Calculated properties

CsAg2I3 (space group Cmcm), neutral Cs interstitial, 24-atom cell, from the pure elements by DFT-r2SCAN (remark: doubtful: it includes the strain energy of another functional's geometry) -> defect formation energy 0.23 eV
AlIr (space group R-3m), neutral Al-on-Ir antisite, 32-atom cell, Al-rich by PET-MAD-S 1.6 (machine-learned potential) -> defect formation energy -0.24 eV
beta-CaGe2, neutral Ca self-interstitial, in the calcium-rich limit, using a cell of 24 atoms by DFT-r2SCAN (remark: doubtful) -> defect formation energy 2.38 eV
trigonal ordered MoSe1.5Te0.5 (space group P3m1, trigonal), neutral missing Mo atom (next to 3 Se and 3 Te), 24-atom cell, μi = μi(pure element) by DFT (LDA) (remark: doubtful: it includes the strain energy of another functional's geometry) -> defect formation energy 4.04 eV
monoclinic Al2B3N4P (space group Cm, monoclinic), neutral missing N atom (next to 2 B), 30-atom cell, μi = μi(pure element) by SevenNet-0 (machine-learned potential) -> defect formation energy 3.79 eV
orthorhombic Ni3CoSi8 (space group Cmmm, orthorhombic), neutral missing Si atom (next to 2 Co, 2 Ni and 6 Si), 24-atom cell, μi = μi(pure element) by WC (remark: doubtful: it includes the strain energy of another functional's geometry) -> defect formation energy 1.86 eV
trigonal Hg6SeTe5 (space group P3m1, trigonal), neutral missing Hg atom (site 2 of 6), 36-atom cell, μi = μi(pure element) by MACE-MPA-0 (machine-learned potential) -> defect formation energy 1.02 eV
WMoTe4 (space group Pm), neutral W vacancy (site 1 of 2), 24-atom cell, from the pure elements by DFT-r2SCAN (remark: doubtful: it includes the strain energy of another functional's geometry) -> defect formation energy 1.77 eV
AlB2-type YB2, neutral interstitial O, in the yttrium-rich limit, using a cell of 24 atoms by DFT-r2SCAN (remark: doubtful: it includes the strain energy of another functional's geometry) -> defect formation energy -2.27 eV
ScGa2Al3N6 (space group Cm), neutral Al vacancy (site 1 of 3), 36-atom cell, from the pure elements by DFT-r2SCAN (remark: doubtful: it includes the strain energy of another functional's geometry) -> defect formation energy 9.51 eV
orthorhombic Zn3CrAs2Cl2 (space group Cmm2, orthorhombic), neutral missing As atom, 32-atom cell, μi = μi(pure element) by r2SCAN+rVV10 (remark: doubtful: it includes the strain energy of another functional's geometry) -> defect formation energy 1.90 eV
orthorhombic ordered AlP0.5As0.5 (space group Pmn21, orthorhombic), neutral missing Al atom (next to 3 As and 1 P), 32-atom cell, μi = μi(pure element) by PBEsol+D3(BJ) (remark: doubtful: it includes the strain energy of another functional's geometry) -> defect formation energy 4.53 eV
rhombohedral ordered RuGe0.25Si0.75 (space group R3, rhombohedral), neutral missing Ru atom (next to 1 Ge, 6 Ru and 6 Si), 32-atom cell, μi = μi(pure element) by DFT-PBE (remark: doubtful: it includes the strain energy of another functional's geometry) -> defect formation energy 1.16 eV
α-cristobalite GeO2, neutral O self-interstitial, in the germanium-rich limit, using a cell of 24 atoms by PBE+D3 (remark: doubtful: it includes the strain energy of another functional's geometry) -> defect formation energy 4.06 eV
monoclinic Al6GaP7 (space group Cm, monoclinic), neutral Al antisite on the P site (site 7 of 7), 42-atom cell, μi = μi(pure element) by PET-OMat-S (machine-learned potential) -> defect formation energy 4.05 eV
SnSi3O8 (space group Cmmm), neutral O interstitial, 24-atom cell, from the pure elements by TPSS (remark: doubtful: it includes the strain energy of another functional's geometry) -> defect formation energy 2.98 eV
tetragonal Ga2In2K (space group I4/mmm, tetragonal), neutral Ga antisite on the In site, 25-atom cell, μi = μi(pure element) by DFT-r2SCAN -> defect formation energy 0.17 eV
Sc2InN3 (space group I4/mmm), neutral Sc vacancy, 30-atom cell, from the pure elements by DFT-PBE -> defect formation energy 8.75 eV
GeSnSSe (space group R3m), neutral Sn vacancy, 28-atom cell, from the pure elements by DFT-r2SCAN (remark: doubtful: it relaxed to a cell whose proportions differ from the given one's by over 8%) -> defect formation energy 0.67 eV
LaBi2O4Cl (space group P4/mmm), neutral La-on-Bi antisite, 32-atom cell, from the pure elements by DFT-r2SCAN -> defect formation energy -6.10 eV
trigonal ordered WS0.25Se1.75 (space group P3m1, trigonal), neutral interstitial Cu, 36-atom cell, μi = μi(pure element) by DFT (LDA) (remark: doubtful: it includes the strain energy of another functional's geometry) -> defect formation energy 1.62 eV
monoclinic ordered K0.8Na0.2Cl (space group C2/m, monoclinic), neutral interstitial Li, 30-atom cell, μi = μi(pure element) by DFT-PBE (remark: doubtful: it includes the strain energy of another functional's geometry) -> defect formation energy 1.89 eV
orthorhombic Sb2Se3 (space group Pnma, orthorhombic), neutral Se antisite on the Sb site (6-fold site), in the selenium-rich limit, using a cell of 40 atoms by MACE-MPA-0+D3(BJ) (machine-learned potential) -> defect formation energy 0.47 eV
epsilon-HfH2 (space group I4/mmm, tetragonal), neutral interstitial N, in the hydrogen-rich limit, using a cell of 24 atoms by DFT-r2SCAN (remark: doubtful) -> defect formation energy -0.02 eV